- Ge(100)-(2×1) surface made up of H–Ge–Ge–SH dimers with all SH groups on one side of the row, band of the bend of SH bonded to Ge (4 modes per cell), 1.3 nm² surface cell: rev-vdW-DF2 (remark: not checked against measurements) per-cell infrared absorption intensity for light polarized normal to the surface 1.8 km/mol
- a-SiO2 (4.1 OH/nm²), band of the bend of OH bonded to Si (mixed with the Si-O stretch of OH bonded to Si; the lower in wavenumber of 2 such; 2 modes per cell) at the reacting site before the step O-H* + O-HfCl3* → (O)2HfCl2* + HCl (earlier: HfCl4 binds at O-H and loses Cl as HCl), 1.5 nm² surface cell: rev-vdW-DF2 (remark: not checked against measurements; one small patch, and a learned potential made the glass) per-cell infrared absorption intensity for light polarized normal to the surface 21 km/mol
- pristine Si(001)(2×1), band of the symmetric Si-Cl stretch of Cl bonded to Si (mixed with the skeletal bend at SiH bonded to C and two Cl; one mode per cell) at the reacting site after the step SiH2Cl2(g) → SiHCl2* + H* (at the two atoms of one dimer (bare Si and bare C)), 2.4 nm² surface cell: r2SCAN+rVV10 (remark: not checked against measurements; this method's intensities are noisy on Si and Ge, and weak ones by twofold or more; the product may have lower forms) per-cell infrared absorption intensity for light polarized normal to the surface 16 km/mol
- β-Si3N4(0001) with 6.0 NH2 and 6.0 NH per nm², band of the Si-N stretch of NH2 bonded to Si (mixed with the bend of CH bonded to two C and Hf; motion of the slab's own bonds; one mode per cell) at the reacting site after the step N-H* + Hf(MeCp)2Me(OMe) → N-Hf(MeCp)2(OMe)* + CH4, 1.5 nm² cell: DFT (PBEsol) (remark: not checked against measurements; the product may have lower forms; rough, from few k-points) infrared intensity per cell, sum of the two in-plane polarizations 81 km/mol
- α-Al2O3(0001) (hydroxylated, bridging OH: 15.3 nm⁻²), band of the bend of OH bonded to two Al (mixed with the bend of OH bonded to two Al and Hf; the highest in wavenumber of 4 such; one mode per cell) at the reacting site after the step O-H* + Hf(MeCp)2Me(OMe) → O-Hf(MeCp)2(OMe)* + CH4, 1.4 nm² surface cell: rev-vdW-DF2 (remark: not checked against measurements; the product may have lower forms) per-cell infrared absorption intensity for light polarized normal to the surface 5.8 km/mol
- hydroxylated (-111) surface of monoclinic HfO2 with 2.3 terminal OH/nm² and 2.3 bridging OH/nm², band of the O-H stretch of OH bonded to Hf (one mode per cell) at the reacting site before the step OH* + EtSH → SEt* + H2O, 1.3 nm² surface cell: DFT (PBEsol) (remark: not checked against measurements) per-cell infrared absorption intensity for light polarized normal to the surface 11 km/mol